Computed values

## Mo(110) (clean surface), surface Mo atom (bonded to 10 Mo, and to Si of the adsorbate; 0.1 Å above the adsorbate-free surface's top heavy atom; one of 2 alike) beside reacted SiH2I2 (split into Si (on Mo), 2 × H (on Mo) and 2 × I (on Mo)), adsorbed at an areal density of 0.89/nm²
r2SCAN+rVV10 results
remark: other products may be lower
shortest Mo–Mo bond length: 2.71 Å
upper end of the Mo–Mo bond-length range: 3.22 Å
interatomic distance of the Mo-Si bond (substrate to adsorbate): 2.71 Å